Simulation summary

Task: estimate the r2SCAN+rVV10 with HSE06 band edges + a hydrogenic model with r2SCAN's band mass result for Li at an interstitial site in ZB indium arsenide (growth conditions chosen to minimise the dopant's formation energy, Li chemical potential -0.92 eV referenced to the element) (remark: a lower state may be missing; not checked against measurements).
Answer: formation energy at the VBM for charge state 0 -0.08 eV

Task: estimate the r2SCAN with HSE06 band edges result for Sb on Ta's site in Ta3N5 (Cmcm) (on the 8f site with 6 N neighbours at a mean 2.09 Å, with chemical potentials relative to the elements of 0 eV for Sb and -1.68 eV for Ta) (remark: the defect may not keep this charge in a larger cell; not checked against measurements).
Answer: formation energy at the VBM for charge state -1 6.30 eV

Q: What does r2SCAN with HSE06 band edges give for an Au substitutional on Ga in zinc-blende gallium arsenide (F-43m) (optimal growth conditions for doping, Au at 0 eV and Ga at -0.83 eV on a chemical-potential scale where the pure elements are 0) (remark: not checked against measurements)?
A: The formation energy at the VBM for charge state -1 is 1.96 eV, the formation energy at the VBM for charge state -2 is 2.84 eV and the formation energy ΔE_f with the Fermi level at the center of the bandgap is 1.28 eV.

Q: What does r2SCAN with HSE06 band edges + a hydrogenic model with r2SCAN's band mass give for a Ga substitutional on Zn in zincite (zinc oxide) (optimal growth conditions for doping, Ga at -0.48 eV and Zn at 0 eV on a chemical-potential scale where the pure elements are 0) (remark: not checked against measurements)?
A: The formation energy at the VBM for charge state 0 is -0.08 eV.

Task: estimate the hybrid DFT (HSE06) result for Cr at an interstitial site in rutile titanium dioxide (each chemical potential set to the energy per atom of the pure element) (remark: a lower state may be missing; an unsure finite-size correction; a hybrid suits this metal reservoir poorly; not checked against measurements).
Answer: formation energy at the VBM for charge state +6 -11.83 eV

Task: estimate the r2SCAN with HSE06 band edges result for Pt at an interstitial site in t-zirconia (growth conditions chosen to minimise the dopant's formation energy, Pt chemical potential 0 eV referenced to the element) (remark: a lower state may be missing; not checked against measurements).
Answer: formation energy at the VBM for charge state +2 -0.19 eV, formation energy at the VBM for charge state +1 3.60 eV, formation energy at the VBM for charge state 0 6.61 eV and formation energy ΔE_f with the Fermi level at the center of the bandgap 5.52 eV

Task: estimate the r2SCAN with HSE06 band edges result for B on N's site in wurtzite GaN (P63mc) (in the growth that favours it most, with chemical potentials relative to the elements of -1.45 eV for B and -1.3 eV for N) (remark: not checked against measurements).
Answer: formation energy at the VBM for charge state +3 2.46 eV, formation energy at the VBM for charge state +1 4.20 eV, formation energy at the VBM for charge state 0 5.31 eV, formation energy at the VBM for charge state -1 7.09 eV, formation energy at the VBM for charge state -2 9.59 eV and formation energy ΔE_f with the Fermi level at the center of the bandgap 5.31 eV

Q: What does r2SCAN with HSE06 band edges give for an Y substitutional on Ta in LiNbO3-type lithium tantalate (optimal growth conditions for doping, Y at -8.48 eV and Ta at -8.51 eV on a chemical-potential scale where the pure elements are 0) (remark: not checked against measurements)?
A: The formation energy at the VBM for charge state +2 is 2.15 eV, the formation energy at the VBM for charge state +1 is 3.61 eV, the formation energy at the VBM for charge state 0 is 4.95 eV, the formation energy at the VBM for charge state -2 is 6.96 eV and the formation energy ΔE_f with the Fermi level at the center of the bandgap is 1.52 eV.